Calculated properties

Calculations on PtPd4Ta [C2/m, #12] with r2SCAN yield an Im ε_inter at ħω = 0.5 eV of 82, an Im ε_inter at ħω = 0.75 eV of 61, an Im ε_inter at ħω = 1 eV of 45, an Im ε_inter at ħω = 1.25 eV of 33, an Im ε_inter at ħω = 1.5 eV of 28 and an Im ε_inter at ħω = 2 eV of 27.